Rh3SbTe (Pmc21, no. 26) / r2SCAN+rVV10 / surface energy of the most stable facet and termination 0.70 J/m2 / work function of the most stable termination of the lowest-energy surface 4.59 eV
ZrCu2Te3 (C2/m, no. 12) / r2SCAN+rVV10 / surface energy of the most stable facet and termination 0.33 J/m2
FeMnZr (Cmcm, no. 63) / DFT (r2SCAN) / surface energy of the most stable facet and termination 1.73 J/m2 / work function of the most stable termination of the lowest-energy surface 3.66 eV
Lu5S2 (C2/c, no. 15) / DFT (r2SCAN) / surface energy of the most stable facet and termination 0.84 J/m2 / work function of the most stable termination of the lowest-energy surface 2.70 eV